First-principles data

Crystal	Symmetry	Case	Method	Mean density of states in a window of roughly ±0.2 eV centred on E_F [states/eV per atom]
rhombohedral Ti2NAs	R3m	(11-20) facet, d_slab = 6.3 Å	DFT (PBEsol)	0.575
tetragonal Mg5La2Sc	I4/mmm	-	r2SCAN meta-GGA	0.849